We ran DFT-r2SCAN on Ga₂TeS₂ (I4₁md) and found that its lattice thermal conductivity along a at 300 K by the Boltzmann equation in r2SCAN is 4.31 W/(m K), its lattice thermal conductivity along b at 300 K by the Boltzmann equation in r2SCAN is 4.31 W/(m K), its lattice thermal conductivity along c at 300 K by the Boltzmann equation in r2SCAN is 4.51 W/(m K), its free path beyond which half of the heat is carried at 300 K by the Boltzmann equation in r2SCAN is 221.9 nm, its mean lattice thermal conductivity with one isotope of each element at 300 K by the Boltzmann equation in r2SCAN is 4.45 W/(m K) and its share of the heat-carrying phonons' scattering that is by four-phonon collisions at 300 K by the Boltzmann equation in r2SCAN is 11.0 %.
When PdAsTe (P213) is calculated with rev-vdW-DF2, the formation energy is -0.30 eV per atom.